Simulation summary

LuLaMgO4 [Aem2], at 6 GPa
functional: r²SCAN
mean atomic volume: 12.3 Å^3/atom

Ni2C [P42/mnm], on the lattice of Ni2N
functional: OFR2
average DOS within approximately ±0.2 eV of the Fermi level: 0.333 states/eV per atom

CO2 [Pa-3], at 4 GPa
functional: r²SCAN+D4
average electron effective mass: 0.80 mₑ

SnCuCl3 [Pm]
functional: evGW0@r²SCAN
theoretical min. direct gap: 3.279 eV

BiGaS [C2/m], +1% biaxial strain in the (100) plane
functional: HSE06+D3
theoretical energy gap: 0.79 eV

Mn6CrTi5 [Immm], -1.5% uniaxial strain along [010]
functional: MACE-MPA-0 (machine-learned potential)
mean atomic volume: 12.8 Å^3/atom

PbRbCl3 [R-3]
functional: r²SCAN
hole effective mass (harmonic mean over directions): 3.554 mₑ

Cu2Ni3Pt [P-3m1]
functional: EAM (force field)
C44: 61.02 GPa
Poisson's ratio ν_H in the Hill approximation: 0.330
polycrystalline longitudinal elastic wave velocity v_l: 4.797 km/s
aggregate shear-wave velocity V_S: 2.416 km/s
Θ_D (elastic): 358.4 K

AlGaInAs3 [P3m1]
functional: PET-MAD-S 1.6 (machine-learned potential)
C44: 29.57 GPa
Poisson's ratio ν_H in the Hill approximation: 0.271
Vickers hardness predicted by an empirical model: 5.046 GPa
polycrystalline longitudinal elastic wave velocity v_l: 4.666 km/s
aggregate shear-wave velocity V_S: 2.614 km/s
Θ_D (elastic): 297.5 K

Zn3Mg2S5 [I-4m2]
functional: PBEsol+D3(BJ)
average electron effective mass: 0.20 mₑ

nickeline (NiAs) [P63/mmc], +2.25% biaxial strain in the (0001) plane, other dimensions held
functional: r²SCAN
mean nearest-neighbor separation: 2.468 Å
shortest bond length from As to its first coordination sphere: 2.468 Å
longest As bond length in the first coordination shell: 2.468 Å

SnCd4Te5 [R3m]
functional: evGW@r²SCAN
theoretical energy gap: 1.31 eV

ZnAu2SiS4 [Pc]
functional: GGA-PBEsol
formation energy per atom: -0.40 eV/atom

CuCo6Ta [P4/mmm], +3% uniaxial strain along [001]
functional: r²SCAN
theoretical energy gap: 0.00 eV

MoWGeSi3 [P4mm], +0.75% biaxial strain in the (001) plane
functional: r²SCAN
average DOS within approximately ±0.2 eV of the Fermi level: 0.077 states/eV per atom
energy relative to the unstrained structure: 2.282 meV per atom
average in-plane normal stress (+ tensile, − compressive): 3.581 GPa

Pt2VTa5 [P-4m2], no spin
functional: DFT-LDA
average DOS within approximately ±0.4 eV of the Fermi level: 1.049 states/eV per atom

Zr2MnSi2 [C2/m]
functional: r²SCAN
mean atomic volume: 16.2 Å^3/atom

BiAuTe [C2/c], +2.4% biaxial strain in the (001) plane
functional: HSE
remark: doubtful: two programs disagree under PBEsol
lattice constant c: 12.71 Å

Pb2Cd2S3Se [P4/mmm]
functional: r²SCAN
average DOS within approximately ±0.2 eV of the Fermi level: 0.098 states/eV per atom

GaAuSc [P-6m2]
functional: PET-MAD-S 1.6 (machine-learned potential)
mean atomic volume: 18.6 Å^3/atom

Fe5Pt4Ni [Pmmm], +2.4% biaxial strain in the (001) plane
functional: r²SCAN
net magnetization: 1.81 Bohr magnetons per atom

Ni2Pt3Fe2 [Cm], -3% biaxial strain in the (010) plane
functional: GGA-PBEsol
net magnetization: 1.12 Bohr magnetons per atom

FePdSrAs2 [F222]
functional: GGA-PBEsol
mean atomic volume: 19.2 Å^3/atom

RhCo2Ir9 [P4/mmm]
functional: r²SCAN
mean atomic volume: 13.6 Å^3/atom

VTiGe [I4/mmm]
functional: WC
average DOS within approximately ±0.2 eV of the Fermi level: 0.585 states/eV per atom

HfSn4Se7Te3 [P3m1]
functional: LAK
average DOS within approximately ±0.4 eV of the Fermi level: 0.174 states/eV per atom

hexagonal Mg3BN3
functional: r²SCAN
bulk modulus B_0: 111 GPa

GaZnHf4N2 [P-6m2], +2% uniaxial strain along [11-20]
functional: PET-OMAD-S (machine-learned potential)
energy relative to the unstrained structure: 3.619 meV per atom
applied uniaxial stress (σ > 0 for tension): 3.722 GPa

Ru6MoCr [P-6m2], +3% uniaxial strain along [11-20]
functional: HSE
theoretical energy gap: 0.00 eV

Ti2BaO5 [C2/m], +1.12% shear strain between [100] and [010]
functional: SevenNet-l3i5 (machine-learned potential)
energy relative to the unstrained structure: -1.310 meV per atom
τ_shear: 0.761 GPa

HfTi3N2 [Imma]
functional: SevenNet-l3i5 (machine-learned potential)
formation energy per atom: -1.32 eV/atom

Ga3Al2P4Sb [Imm2]
functional: DFT-LDA
theoretical min. direct gap: 0.776 eV